La₃B₂N₄ in Immm, #71 by r²SCAN => share of the positive part of the expansion at 300 K that modes with a negative Grüneisen parameter cancel, by r2SCAN 0.00 %, mean linear thermal expansion at 300 K in the full quasi-harmonic approximation by r2SCAN 8.2 10⁻⁶/K